First-principles data

formula & case & theory & remark & result \\
\hline
amorphous In-Zn oxide (In:Zn = 2:1) & O atom (bonded to 4 In; 3.43 Å from the defect) at interstitial H (charge +1; as a hydroxyl; nearest metals Zn at 2.3 Å, In at 2.6 Å, In at 2.7 Å, In at 2.8 Å and In at 3.0 Å) & DFT (r2SCAN) & such values missed their lab check; a learned potential made the glass; the sign means little, as η is near 1 & ¹⁷O quadrupole coupling constant (C_Q) 1.04 MHz; electric field gradient asymmetry parameter 0.99 \\
In-Ga-Zn oxide (amorphous, 3:2:1 metal atomic ratio) & O atom (bonded to 2 In and 1 Ga at 1.82 to 2.22 Å), non-defective cell, melt-quench realization 6 & HSE06 on r2SCAN geometries & such values missed their lab check; a learned potential made the glass & ¹⁷O quadrupole coupling constant (C_Q) 5.85 MHz \\
amorphous In-Ga oxide (In:Ga = 2:1) & O atom (bonded to 4 In; to 3 In and 1 Ga without the defect; 1.98 Å from the defect) at an O vacancy holding one H (charge +1; as H on metal; the missing O was bonded to 4 In; nearest metals In at 2.0 Å, In at 2.3 Å, In at 2.4 Å, In at 2.5 Å and In at 3.3 Å) & LAK on r2SCAN geometries & such values missed their lab check; a learned potential made the glass; includes a lasting rearrangement of the glass & ¹⁷O quadrupole coupling constant (C_Q) 2.94 MHz \\
amorphous In2O3 & O atom (bonded to 3 In; 3.44 Å from the defect) at an O vacancy (charge +2; the missing O was bonded to 3 In; nearest metals In at 2.2 Å, In at 2.4 Å, In at 2.6 Å, In at 3.0 Å and In at 3.4 Å) & DFT (r2SCAN) & such values missed their lab check; a learned potential made the glass & ¹⁷O quadrupole coupling constant (C_Q) 3.96 MHz; electric field gradient asymmetry parameter 0.32 \\
a-GaZnO (Ga:Zn = 5:1) & O atom (bonded to 3 Ga; 3.25 Å from the defect) at an O vacancy with one H 3.9 Å away (charge -1; as H on metal; the missing O was bonded to 2 Ga and 2 Zn; the metals nearest to the vacant site are Ga at 1.4 Å, Ga at 1.7 Å, Ga at 2.1 Å, Ga at 3.0 Å and Ga at 3.6 Å) & DFT (r2SCAN) & such values missed their lab check; a learned potential made the glass; metals trap two of the electrons; the sign means little, as η is near 1 & ¹⁷O quadrupole coupling constant (C_Q) -4.25 MHz; electric field gradient asymmetry parameter 0.90 \\
a-GaZnO (Ga:Zn = 1:1) & O atom (bonded to 1 Ga and 3 Zn; 3.89 Å from the defect) at interstitial H (charge +1; as a hydroxyl; nearest metals Zn at 2.2 Å, Ga at 2.3 Å, Zn at 2.4 Å, Zn at 2.6 Å and Ga at 2.6 Å) & DFT (r2SCAN) & such values missed their lab check; a learned potential made the glass & ¹⁷O quadrupole coupling constant (C_Q) 2.95 MHz; electric field gradient asymmetry parameter 0.73 \\
a-InZnO (In:Zn = 1:1) & O atom (bonded to 2 In and 2 Zn; 2.86 Å from the defect) at an O vacancy with one H 2.0 Å away (charge -1; as H on metal; the missing O was bonded to 1 In and 3 Zn; the metals nearest to the vacant site are In at 1.6 Å, Zn at 1.9 Å, Zn at 2.1 Å, Zn at 2.6 Å and Zn at 3.3 Å) & DFT (r2SCAN) & such values missed their lab check; a learned potential made the glass; it may ionize in a larger cell; metals trap two of the electrons, and in HSE06 such forms are almost never as stable as charge +1 & ¹⁷O quadrupole coupling constant (C_Q) 1.19 MHz; electric field gradient asymmetry parameter 0.56 \\
a-InGaO (In:Ga = 3:1) & O atom (bonded to 4 In; 3.53 Å from the defect) at interstitial H (charge -1; as a hydroxyl; nearest metals In at 2.6 Å, In at 2.6 Å, In at 3.0 Å, In at 3.0 Å and Ga at 3.2 Å) & HSE06 on r2SCAN geometries & such values missed their lab check; a learned potential made the glass; it may ionize in a larger cell; metals trap two of the electrons, and in HSE06 such forms are almost never as stable as charge +1; includes a lasting rearrangement of the glass & ¹⁷O quadrupole coupling constant (C_Q) 3.70 MHz \\